{"compound": "C24H26Cl2N4O12", "space_group": "P2/c", "method": "r²SCAN with spin–orbit coupling", "valence spin splitting [meV]": 0.00, "valence spin splitting coefficient α [eV Å]": 0.00, "conduction spin splitting [meV]": 0.00, "conduction spin splitting coefficient α [eV Å]": 0.00}
{"compound": "F1 Se1", "space_group": "P1", "method": "r²SCAN with spin–orbit coupling", "valence spin splitting [meV]": 170, "conduction spin splitting [meV]": 36, "conduction spin splitting coefficient α [eV Å]": 0.31}
{"compound": "Cl6 Lu1 Na3", "space_group": "R-3", "method": "r²SCAN with spin–orbit coupling", "valence spin splitting [meV]": 0.00, "valence spin splitting coefficient α [eV Å]": 0.00, "conduction spin splitting [meV]": 0.00, "conduction spin splitting coefficient α [eV Å]": 0.00}
{"compound": "Na8 O18 Si6 Sn1", "space_group": "R-3m", "method": "r²SCAN with spin–orbit coupling", "valence spin splitting [meV]": 0.00, "valence spin splitting coefficient α [eV Å]": 0.00, "conduction spin splitting [meV]": 0.00, "conduction spin splitting coefficient α [eV Å]": 0.00}